Calculated properties

With RPBE//r²SCAN+rVV10, we obtain for the reaction SiH4(g) + H* → SiH3* + H2(g) (exchange with a surface group; the molecule's Si atom gives one of its own H atoms to the leaving group, and takes the surface's) at a surface C atom at a step's edge on vicinal 4H-SiC(0001) surface with bilayer steps and H termination (2.62 nm² cell) (remark: not checked against measurements) a reactant adsorption energy (negative if bound) of 0.10 eV, a reaction energy ΔE, separated reactants → separated products of 0.85 eV, a product-complex energy relative to the separated reactants (products adsorbed, not yet desorbed) of 0.85 eV and a desorption energy of the gaseous product of 0.00 eV.

Calculations on vacancy-assisted aluminum migration in hafnium (Hf) (space group P63/mmc) (on Hf's site, paired with a vacancy of Hf) with r²SCAN (remark: not checked against measurements) yield a migration barrier within the (001) plane of 1.09 eV, an upper-bound activation energy for migration in three dimensions of 1.28 eV, an energy of the highest solute–vacancy exchange transition state above the lowest-energy solute–vacancy pair of 1.09 eV and a binding energy of the solute–vacancy pair (positive values mean binding) of 0.00 eV.

With r²SCAN, we obtain for an O atom (bonded to 2 Ga and 1 Zn; 3.45 Å from the defect) at an O vacancy holding one H (charge +1; as H on metal; the missing O was bonded to 2 In and 1 Zn; nearest metals Zn at 1.9 Å, In at 2.1 Å, In at 2.3 Å, Ga at 3.2 Å and Ga at 3.3 Å) in amorphous InGaZnO4 quenched at 270 K/ps (remark: not checked against measurements; a learned potential made the glass; without the cell's charged background, about 0.2 eV higher per unit of positive charge; with the core hole its sign may differ) an initial-state chemical shift of the O 1s binding energy from its mean in the defect-free film of 0.46 eV and an initial-state chemical shift of the O 1s XPS binding energy from the same atom's defect-free value of 0.07 eV.

Calculations on the attack of HF2⁻ on Si(OH)3-OSn(OH)3 (a cluster representing tin silicate) that breaks the Si–O bond in water (3 further explicit waters, etchant at 1 mol/L, associative path) with PBE0-D3(BJ)/SMD//B3LYP-D4 (remark: this method missed its lab check; includes the metal's uptake of water; the metal may hold too few waters; forms with a further bridge, which can be much lower, were left out) yield a ΔG(TS4) vs. separated reactants (Si-O breaks, H transfer, 25 °C) of -8.1 kJ mol⁻¹ and a free energy of the product complex with respect to the isolated reactants at 25 °C of -46.2 kJ mol⁻¹.